Rh6ZrSc5 [Cmmm, no. 65], (010)-oriented surface, 13.5 Å thick film
functional: r2SCAN
surface energy γ: 1.68 J/m²